{"compound": "bare NiAl(110)", "system": "F atom (bonded to Ta, and to Al of the surface; one of 2 alike) of intact adsorbed TaF5, coverage 1.08 per nm²", "method": "r²SCAN ΔSCF on r²SCAN+rVV10 geometries", "remark": "not checked against measurements", "F 1s core-electron binding energy (CEBE) shift vs. isolated TaF₅ (F attached to Ta, 1.88 Å from the adjacent heavy atom), with the work function of the surface without adsorbate added [eV]": -2.70, "initial-state part of the F 1s shift (relative to F bonded to Ta in gaseous TaF5, 1.88 Å from its heavy neighbour, after adding the adsorbate-free surface's work function) [eV]": -0.13, "final-state (screening) part of the F 1s shift (relative to F bonded to Ta in gaseous TaF5, 1.88 Å from its heavy neighbour, after adding the adsorbate-free surface's work function) [eV]": -2.57}
{"compound": "bare NiSi (010) substrate (Pnma axes, b < a, c)", "system": "F atom (bonded to Si of the surface; one of 3 alike) of reacted NF3 (split into N (on Ni and Si) and 3 × F (on Si)), adsorbate coverage of 0.89 per nm²", "method": "r²SCAN ΔSCF on r²SCAN+rVV10 geometries", "remark": "not checked against measurements; the thin slab distorts; the surface is metastable, as it has a lower form; other products may be lower", "ΔBE(F 1s) vs. F bonded to N in NF₃(g) (adsorbate-free surface work function Φ added) [eV]": -5.09, "F 1s initial-state shift vs. N-bound F in NF₃(g), adsorbate-free surface work function added [eV]": -2.34, "final-state term of ΔBE(F 1s) vs. F bonded to N in gas-phase NF₃, after adding the work function Φ of the adsorbate-free surface [eV]": -2.75}
{"compound": "fluorite CaF₂", "system": "interstitial hydrogen atom paired with an interstitial hydrogen atom, charge 0, atom: F with 4 Ca at 2.33 to 2.39 Å, 2.0 Å from the defect", "method": "HSE06 ΔSCF on r²SCAN geometries", "remark": "such values missed their lab check, which had only other elements", "F 1s core-level shift (CLS) referenced to the ideal bulk crystal [eV]": -0.02}
{"compound": "adsorbate-free Mo(110)", "system": "F atom (bonded to W, and to 2 Mo of the surface; one of 2 alike) of intact adsorbed WF6, adsorbate coverage of 0.89 per nm²", "method": "PBEsol ΔSCF on r²SCAN+rVV10 geometries", "remark": "not checked against measurements; partly dissociated, with a bond stretched by over 18%; at best metastable, as a reacted form is lower", "ΔBE(F 1s) vs. F bonded to W in WF₆(g) (adsorbate-free surface work function Φ added) [eV]": -4.34}
{"compound": "bare TiN(100)", "system": "F atom (bonded to Ti of the surface) of reacted HF (split into F (on Ti) and H (on Ti)), coverage 0.86 per nm²", "method": "PBEsol ΔSCF on r²SCAN+rVV10 geometries", "remark": "not checked against measurements; other products may be lower", "ΔBE(F 1s) vs. F bonded to H in HF(g) (adsorbate-free surface work function Φ added) [eV]": -7.47}
{"compound": "cubic Y2O3", "space_group": "Ia-3", "system": "F on O's site next to a vacancy of Y, charge -2, on the Y site with 6 O at 2.28 Å, atom: F with 3 Y at 2.26 to 2.40 Å and 2 O at 2.79 to 2.81 Å, part of the defect", "method": "HSE06 ΔSCF on r²SCAN geometries", "remark": "such values missed their lab check, which had only other elements", "F 1s XPS chemical shift vs. F on the O site (q = +1) [eV]": -1.41}
{"compound": "adsorbate-free Ru(0001)", "system": "F atom (in F5Mo; bonded to Mo, and to Ru of the surface; F-Mo 1.98 Å, F-surface Ru 2.17 Å; one of 2 alike) of the adsorbed product of the step MoF6 → MoF5* + F*, adsorbate coverage of 0.99 per nm²", "method": "r²SCAN ΔSCF on r²SCAN+rVV10 geometries", "remark": "not checked against measurements; the product may have lower forms", "ΔBE(F 1s) vs. F bonded to Mo in MoF₆(g) (adsorbate-free surface work function Φ added) [eV]": -4.01, "F 1s initial-state shift vs. Mo-bound F in MoF₆(g), adsorbate-free surface work function added [eV]": -1.32, "final-state term of ΔBE(F 1s) vs. F bonded to Mo in gas-phase MoF₆, after adding the work function Φ of the adsorbate-free surface [eV]": -2.69}
{"compound": "adsorbate-free W(110)", "system": "F atom (bonded to 2 W of the surface; one of 2 alike) of reacted XeF2 (split into Xe (on W) and 2 × F (on W)), adsorbate coverage of 0.88 per nm²", "method": "RPBE ΔSCF on r²SCAN+rVV10 geometries", "remark": "not checked against measurements; other products may be lower", "ΔBE(F 1s) vs. F bonded to Xe in XeF₂(g) (adsorbate-free surface work function Φ added) [eV]": -2.21}
{"compound": "clean RuAl(110)", "system": "F atom (bonded to 2 Al of the surface) of reacted SF6 (split into F3S (on Ru), 2 × F (on Al and Ru) and F (on Al)), adsorbate coverage of 1.00 per nm²", "method": "PBEsol ΔSCF on r²SCAN+rVV10 geometries", "remark": "not checked against measurements; other products may be lower", "ΔBE(F 1s) vs. F bonded to S in SF₆(g) (adsorbate-free surface work function Φ added) [eV]": -5.19}
{"compound": "(2×1)-reconstructed Si(100) surface with one Si–OH and one Si–H per dimer, all Si–OH on the same side of the row", "system": "F atom (in C4F5; bonded to C; F-C 1.32 Å; one of 4 alike) of reacted hexafluorobutadiene (split into C4F5 (on Si) and F (on Si)), adsorbate coverage of 0.85 per nm²", "method": "HSE06 ΔSCF on r²SCAN+rVV10 geometries", "remark": "not checked against measurements; other products may be lower", "F 1s core-level shift relative to F bonded to C in gas-phase C₄F₆ (heavy-atom neighbor at 1.31 Å) [eV]": -1.87}
{"compound": "bare monoclinic-phase ZrO₂ (1̄11) substrate", "system": "F atom (bonded to 2 Zr of the surface) of reacted ClF3 (split into ClF (on O and Zr) and 2 × F (on Zr)), adsorbate coverage of 0.75 per nm²", "method": "HSE06 ΔSCF on r²SCAN+rVV10 geometries", "remark": "not checked against measurements; other products may be lower", "F 1s core-level shift vs. the mean of the non-equivalent Cl-bonded F sites in gaseous ClF₃ [eV]": -3.52}
{"compound": "anatase TiO₂", "space_group": "I4₁/amd", "system": "fluorine on the oxygen site paired with a titanium vacancy, charge -3, atom: F with 2 Ti at 1.96 to 1.97 Å, part of the defect", "method": "r²SCAN ΔSCF", "remark": "such values missed their lab check, which had only other elements", "F 1s XPS chemical shift vs. F on the O site (q = +1) [eV]": -0.94, "initial-state component of the F 1s XPS chemical shift, referenced to fluorine substituting for oxygen in the +1 charge state [eV]": -0.93, "final-state relaxation contribution to the F 1s BE shift (reference: F on the O sublattice at charge +1) [eV]": -0.01}